| formula | case | theory | remark | result |
|---|---|---|---|---|
| MoOCl4(a) → MoOCl3(a) + Cl(a) on the Mo(110) surface with a preadsorbed oxygen density of 10.7 atoms/nm² | slab area 1.12 × 10⁻¹⁴ cm² per cell | harmonic transition-state theory on optB88-vdW//rev-vdW-DF2 | the same calculation in rev-vdW-DF2 missed its lab check on clean surfaces' barriers; the layer rearranges into a higher form than its reference, and a lower one may exist; an adsorbed state may be short-lived; it may split as it lands; a ligand has nearly left the adsorbed molecule; the layer has a lower arrangement that the search missed; the barrier may be far too high, as the path may not begin at the reactant's lowest pose; a lower path, on which other bonds change too, may exist | 300 °C reverse rate constant per site at unit coverages, log10(k/s⁻¹) -4.4 |
| H2O* + F* → HF* + OH* reaction on η2-phase CuAl(001) (Al/Cu-terminated, b < c < a) | - | harmonic transition-state theory on optB88-vdW//rev-vdW-DF2 | the same calculation in rev-vdW-DF2 missed its lab check on barriers | 300 °C reverse rate constant per site at unit coverages, log10(k/s⁻¹) 11.7 |
| dissociation of adsorbed SiHCl3 into SiHCl2* and Cl* on Si-terminated TaSi2(10-12) bearing 3.9 N(CH3)2 per nm² | slab area 1.53 × 10⁻¹⁴ cm² per cell | harmonic transition-state theory on RPBE//rev-vdW-DF2 | the layer rearranges into a higher form than its reference, and a lower one may exist; the barrier may be too low, as DFT didn't follow the whole path | 300 °C reverse rate constant per site at unit coverages, log10(k/s⁻¹) 12.0 |
| the reaction HCl* → Cl* + H* on Si-terminated NbSi2(10-12) precovered with 13.7 O per nm² | 1.53 nm² cell | harmonic transition-state theory on r2SCAN+rVV10//rev-vdW-DF2 | the same calculation in rev-vdW-DF2 missed its lab check on clean surfaces' barriers; the surface itself rearranges; the layer rearranges into a lower form than its reference; the layer has a lower arrangement that the search missed; counts from the reactant's rearranged layer; the top may be too high, as its layer is in a higher form than the reactant's; may include a further rebuilding of the surface; a lower path, on which other bonds change too, may exist; no saddle, as the path falls straight to the products | 300 °C reverse rate constant per site at unit coverages, log10(k/s⁻¹) -10.0 |
| reaction Rh(EtCp)(cod)* + H* → Rh(cod)* + EtCpH* on Rh(100) | EtCpH: 1-ethylcyclopentadiene, cod: 1,5-cyclooctadiene | harmonic transition-state theory on rev-vdW-DF2 | this method missed its lab check on barriers; the program warned about an electronic state; only an estimate, as no saddle converged | 300 °C reverse rate constant per site at unit coverages, log10(k/s⁻¹) -9.8 |
| reaction Ni(tmeda)Cl* + Al(CH3)2Cl2* → Ni(tmeda)(CH3)Cl* + Al(CH3)Cl2* on Al-terminated NiAl(100) | tmeda: tetramethylethylenediamine | harmonic transition-state theory on RPBE//rev-vdW-DF2 | a bond is so stretched that an adsorbate may be little more than its pieces | 300 °C reverse rate constant per site at unit coverages, log10(k/s⁻¹) -6.8 |
| reaction Ni(CO)* → Ni* + CO* on Ni-terminated δ-Ni2Si(100) (axes b < a < c) precovered with 15.3 Si per nm² | slab area 1.05 × 10⁻¹⁴ cm² per cell | harmonic transition-state theory on RPBE//rev-vdW-DF2 | the surface itself rearranges; the barrier may be far too high, as the path may not begin at the reactant's lowest pose | 300 °C reverse rate constant per site at unit coverages, log10(k/s⁻¹) 13.1 |
| reaction Ru(chd)(CO)2* → Ru(chd)(CO)* + CO* on Ru(0001) | chd: 1,3-cyclohexadiene | harmonic transition-state theory on optB88-vdW//rev-vdW-DF2 | the same calculation in rev-vdW-DF2 missed its lab check on barriers; an adsorbate's ring lies on the surface, and has nearly left its metal | 300 °C reverse rate constant per site at unit coverages, log10(k/s⁻¹) 9.7 |
| reaction Pt(CH3)2(cod)* → Pt(CH3)(cod)* + CH3* on Pt(111) | cod: 1,5-cyclooctadiene | harmonic transition-state theory on RPBE//rev-vdW-DF2 | it probably has a faster way to split | 300 °C reverse rate constant per site at unit coverages, log10(k/s⁻¹) 0.0; log10 of the reaction probability per incident gas molecule at 300 °C -14.3 |
| the reaction AlH(CH3)2* → Al(CH3)2* + H* on Al-terminated RuAl(100) precovered with 11.2 CO per nm² | 1.07 nm² cell | harmonic transition-state theory on r2SCAN+rVV10//rev-vdW-DF2 | the same calculation in rev-vdW-DF2 missed its lab check on clean surfaces' barriers; the layer rearranges into a higher form than its reference, and a lower one may exist; an adsorbed state may be short-lived; the surface itself rearranges | 300 °C reverse rate constant per site at unit coverages, log10(k/s⁻¹) 4.3 |
| reaction cyclo[CCCHCHCHCH]* → cyclo[CCCCHCHCH]* + H* on Si-terminated tetragonal WSi2(112) precovered with 14.5 Si per nm² | slab area 1.24 × 10⁻¹⁴ cm² per cell | harmonic transition-state theory on RPBE//rev-vdW-DF2 | the surface itself rearranges; the layer rearranges into a lower form than its reference; the barrier may be far too high, as the path may not begin at the reactant's lowest pose; the search may have missed a lower arrangement of the layer | 300 °C reverse rate constant per site at unit coverages, log10(k/s⁻¹) -4.2 |
| the reaction IrH(PF3)4* → Ir(PF3)4* + H* on Ir(111) precovered with 5.0 O per nm² | 1.61 nm² cell | harmonic transition-state theory on RPBE//rev-vdW-DF2 | a pose with a barely broken bond is lower; an adsorbed state may be short-lived; the saddle is mainly another motion than the bond's breaking | 300 °C reverse rate constant per site at unit coverages, log10(k/s⁻¹) 13.1 |